Simulation summary

Mn5Ge (Cmmm) | DFT (r2SCAN) (remark: the magnetic order is undecided) | largest site-resolved magnetic moment: 3.88 Bohr magnetons | saturation magnetization: 0.00 T | Fermi-level spin polarization magnitude: 0.00 %
Sc5MoN6 (C2/m) | DFT (r2SCAN) | largest site-resolved magnetic moment: 1.16 Bohr magnetons | saturation magnetization: 0.00 T | Fermi-level spin polarization magnitude: 0.00 % | magnetic energy difference ΔE = E_other − E_FM (lowest-energy other order): -69 meV per magnetic atom
Pu6In2C (plutonium indium carbide) (Fm-3m) | DFT (r2SCAN) | largest site-resolved magnetic moment: 4.59 Bohr magnetons | saturation magnetization: 1.77 T | Fermi-level spin polarization magnitude: 69 % | magnetic energy difference ΔE = E_other − E_FM (lowest-energy other order): 130 meV per magnetic atom
Ni-Rh compound Ni2Rh (Cmcm) | DFT (r2SCAN) | largest site-resolved magnetic moment: 0.97 Bohr magnetons | saturation magnetization: 0.88 T | Fermi-level spin polarization magnitude: 69 % | magnetic energy difference ΔE = E_other − E_FM (lowest-energy other order): 52 meV per magnetic atom
Mn-Fe-Al compound Mn2Fe3Al4 (I4/mmm) | DFT (r2SCAN) | largest site-resolved magnetic moment: 3.57 Bohr magnetons | saturation magnetization: 0.00 T | Fermi-level spin polarization magnitude: 0.00 % | magnetic energy difference ΔE = E_other − E_FM (lowest-energy other order): -14 meV per magnetic atom
Fe4Si (iron silicide) (I4/m) | DFT (r2SCAN) | largest site-resolved magnetic moment: 2.62 Bohr magnetons | saturation magnetization: 2.013 T | Fermi-level spin polarization magnitude: 26 % | magnetic energy difference ΔE = E_other − E_FM (lowest-energy other order): 154 meV per magnetic atom
Mn-Fe-Co compound Mn3FeCo4 (P4/mmm) | DFT (r2SCAN) | largest site-resolved magnetic moment: 3.13 Bohr magnetons | saturation magnetization: 2.17 T | Fermi-level spin polarization magnitude: 79 % | magnetic energy difference ΔE = E_other − E_FM (lowest-energy other order): 86 meV per magnetic atom
Mo4FeB3 (molybdenum iron boride) (I4/mcm) | DFT (r2SCAN) | largest site-resolved magnetic moment: 2.31 Bohr magnetons | saturation magnetization: 0.00 T | Fermi-level spin polarization magnitude: 0.00 % | magnetic energy difference ΔE = E_other − E_FM (lowest-energy other order): -29 meV per magnetic atom
TaNb2VTe8 (tantalum niobium vanadium telluride) (C2/m) | r2SCAN+rVV10 | largest site-resolved magnetic moment: 2.02 Bohr magnetons | saturation magnetization: 0.00 T | Fermi-level spin polarization magnitude: 0.00 % | magnetic energy difference ΔE = E_other − E_FM (lowest-energy other order): -7 meV per magnetic atom
TiCrC2 (titanium chromium carbide) (P63/mmc) | DFT (r2SCAN) | largest site-resolved magnetic moment: 0.62 Bohr magnetons | saturation magnetization: 0.00 T | Fermi-level spin polarization magnitude: 0.00 % | magnetic energy difference ΔE = E_other − E_FM (lowest-energy other order): -5 meV per magnetic atom
Co-Be compound CoBe3 (I4/mmm) | r2SCAN+rVV10 | largest site-resolved magnetic moment: 1.07 Bohr magnetons | saturation magnetization: 0.35 T | Fermi-level spin polarization magnitude: 99 % | magnetic energy difference ΔE = E_other − E_FM (lowest-energy other order): 13 meV per magnetic atom
Li-Sr-Ni compound LiSr2Ni16 (R3m) | DFT (r2SCAN) | largest site-resolved magnetic moment: 0.75 Bohr magnetons | saturation magnetization: 0.44 T | Fermi-level spin polarization magnitude: 72 % | magnetic energy difference ΔE = E_other − E_FM (lowest-energy other order): 44 meV per magnetic atom